DFT results

Crystal  Case  Functional  Remark  Lowest-energy charge state over the entire GaAs bandgap [e]
an As dangling bond (backed by two Ga and one Al) with added Cl near the interface of Al2O3 on As-terminated GaAs(001)  1.0 Å into the GaAs from interface 2, the lower As-terminated (001) face of GaAs against Al2O3  DFT (r2SCAN)  one site in one model; shallow levels aren't counted; a lower structure may be missing; the passivant also bonds to other atoms  0.00